Formula	Space group	Theory	ΔEf [eV/atom]
hexagonal W₃Re₂C₂N	P6̄m2	DFT (PBEsol)	-0.22
tetragonal Li-Sc-Zn-Al compound LiSc₂Zn₄Al	P4/mmm	DFT (PBEsol)	-0.33
low-temperature 2H-BaMnO₃	-	r2SCAN meta-GGA	-2.62
tetragonal Ca₄RuSi (calcium ruthenium silicide)	P4/nmm	r2SCAN meta-GGA	-0.35